Computed values

Q: What does TASK give for interstitial O near the interface of amorphous HfO2 on amorphous Al2O3 (1.9 Å into the amorphous Al2O3 from interface 1, bonded to 1 Al + 2 Hf at charge +2, bonded to 2 Al + 1 Hf at charge -2) (remark: one site in one model; the defect moves or rebonds away from this site; not converged with the cell's size; its depth differs with its charge; the same calculation in HSE06 missed its lab check)?
A: The effective correlation energy U (charge -1) is -0.92 eV.